Simulation summary

Compound  Symmetry  System  Functional  Average distance between Pd and its 10 nearest neighbours [Å]
orthorhombic TiPdAu  No. 65  1/1 SL  GGA-PBEsol  2.769